Si₀.₅Ge₀.₅(100)-(2×1) with one H on each dimer atom, then O added at 13.1 per nm², recoil ejection of SiO from the surface, outward kick normal to the surface on all of SiO including shared ligands, 3 Si-O and 1 O-Si bonds to the surface, Si 4.83 Å below the highest atom, A = 1.22 nm², T = 0 K / r²SCAN / mean Si-O bond length between it and the substrate before the kick 1.62 Å / bond length d_O–Si to the substrate before the impulse 1.65 Å / Si-O bond length within the group before the kick 1.62 Å / sum of Bader charges over the group's atoms prior to recoil 1.60 e / average QTAIM charge of the O atoms directly bonded to it before the impulse -1.63 e